Simulation summary

## amorphous SiO2 with 4.1 OH per nm², etch step (*O)SiF3 + HF(g) + HF(g) → *OH + HF(g) + SiF4(g) (HF breaking the last Si-O back bond, with a second HF as the proton's relay; once the site has reacted with 1 HF), at a site where one Si atom starts bonded to F at 1.56, F at 1.57, F at 1.57, O at 1.59 Å, 1.45 nm² cell
transition-state theory on RPBE//r2SCAN+rVV10 results
remark: r2SCAN+rVV10 missed its lab check on barriers; one patch of a glass that a learned potential made; one site of one small amorphous model; the surface is metastable, as it has a lower form
log10 of the rate constant of crossing the barrier in s⁻¹ (from the adsorbed state, 25 °C): -13.4
log10 of the rate constant of crossing the barrier in s⁻¹ (from the adsorbed state, 250 °C): -2.6
log10 of the rate constant of crossing the barrier in s⁻¹ (from the adsorbed state, 600 °C): 3.2

## otherwise hydrogen-terminated Si(110) surface, reaction SiH2CH3* + H* → SiH2* + CH4(g) (elimination from an adsorbed fragment; the group's CH3 leaves with the other site's H) at two bonded surface atoms (Si-SiH2CH3 and Si-H), 1.25 nm² cell
transition-state theory on HSE06-D3(BJ)//r2SCAN+rVV10 with a CCSD(T) cluster correction results
remark: not checked against measurements
log10 of the rate constant of crossing the barrier in s⁻¹ (400 °C): -9.3
log10 of the rate constant of crossing the barrier in s⁻¹ (600 °C): -4.0
log10 of the rate constant of crossing the barrier in s⁻¹ (800 °C): -0.7
log10 of the rate constant of crossing the barrier in s⁻¹ (1000 °C): 1.6

## otherwise clean Si(001)-2×1, with its top layer of Ge, reaction CH(CH3)2* → H* + C3H6(g) (β-hydride elimination; the group's β H atom goes to a surface Ge atom that is two bonds from its site) at the two atoms of one dimer (Ge-CH(CH3)2 and Ge-H), 2.36 nm² cell
transition-state theory on HSE06-D3(BJ)//r2SCAN+rVV10 results
remark: not checked against measurements; a spin crossing wasn't calculated; a state with two lone dangling bonds may have a lower, spin-polarized form; the products lie above the transition state
log10 of the rate constant of crossing the barrier in s⁻¹ (400 °C): -0.2
log10 of the rate constant of crossing the barrier in s⁻¹ (600 °C): 2.9
log10 of the rate constant of crossing the barrier in s⁻¹ (800 °C): 4.9
log10 of the rate constant of crossing the barrier in s⁻¹ (1000 °C): 6.2

## 4H-SiC(0001) with bilayer-height steps and H termination away from the reaction site, reaction CH3* + H* → CH2* + H2(g) (elimination from an adsorbed fragment; the group's H leaves with the other site's H) at an atom of a step's edge and the lower terrace's nearest (C-CH3 and Si-H), 2.62 nm² cell
transition-state theory on ωB97M-V//r2SCAN+rVV10 results
remark: not checked against measurements
log10 of the rate constant of crossing the barrier in s⁻¹ (1100 °C): 0.0
log10 of the rate constant of crossing the barrier in s⁻¹ (1350 °C): 2.0
log10 of the rate constant of crossing the barrier in s⁻¹ (1600 °C): 3.5